Computed values

- InN in F-43m, Pd substituting for In, 1 in 16: rev-vdW-DF2 total magnetization of the cell 2.902 μB, maximum local spin moment 1.166 μB